Calculated properties

| formula | system | method | remark | spin-resolved specific resistance (spin up) [fΩ m²] | spin-resolved specific resistance (spin down) [fΩ m²] |
|---|---|---|---|---|---|
| Ni at the Σ5 (210)[001] symmetric tilt grain boundary in fcc Rh | substitutional solute on the Rh site, 3.1 atoms nm⁻² | LDA + Landauer transport | the same calculation in r2SCAN missed its lab check on pure metals' clean boundaries; what a magnetic solute adds depends strongly on the functional; the functionals differ on the solute's moment; may not be converged; its magnetic state is unsure | 0.829 | 0.829 |